compound	space group	method	result
C17H15NO2S	P-1, triclinic	r2SCAN	Eg (r2SCAN, no SOC) 2.86 eV
V6Mn7	R-3m, rhombohedral	r2SCAN	avg. Bader charge (V) 0.62 e; avg. Bader charge (Mn) -0.53 e
Pd3Pt5	R-3m, rhombohedral	r2SCAN	shear modulus μ 65.6 GPa; Young modulus 180 GPa; Poisson's ratio 0.37; theoretical density 17.8 g/cm^3; bulk modulus under hydrostatic loading 235 GPa; universal anisotropy index (5G_V/GR + KV/KR − 6) 0.60
CaGd2O4	Pnma, orthorhombic	r2SCAN	net magnetic moment μ 0.00 μB/atom
Y5Co2Ag	I4/mcm, tetragonal	r2SCAN	nearest-neighbour Y–Co distance 2.85 Å; nearest-neighbour Y–Ag distance 3.25 Å
YTiMnGe2	I-4m2	r2SCAN	electric field gradient (EFG) Vzz at manganese nuclei 2.66 ×10²¹ V/m²; ηQ(Mn) 0.00; Mn quadrupolar coupling constant CQ (absolute value) 21.2 MHz; highest pure quadrupole resonance frequency of manganese 6.36 MHz; electric field gradient (EFG) Vzz at germanium nuclei 7.94 ×10²¹ V/m²; ηQ(Ge) 0.88
Ca2YSe3	P-3m1, trigonal	r2SCAN+rVV10	color coordinate L* 31; a* value 5; b* value -20; CIELAB chroma C* 20
CsCaSb	P4/nmm, tetragonal	r2SCAN+rVV10	formation energy from the elements -1.03 eV per atom
KIn2GaBr4	P2/m, monoclinic	r2SCAN with spin–orbit coupling	spin-splitting energy ΔE (VB) 0.00 meV; VB spin-splitting coefficient α 0.00 eV Å; spin-splitting energy ΔE (CB) 0.00 meV; conduction-band spin-splitting coefficient α 0.00 eV Å
CeFeCl6	C2/m	r2SCAN+U+rVV10	average spin moment ms per Fe site including the moments it induces 4 μ_B
Tl2NpTe2O8	P-1, triclinic	r2SCAN+U	energy above the convex hull 14 meV atom⁻¹; theoretical density 7.04 g/cm^3
Ba2RhAuZn6	Fm-3m, cubic	r2SCAN	color coordinate L* 73; a* value 2; b* value -11; CIELAB chroma C* 11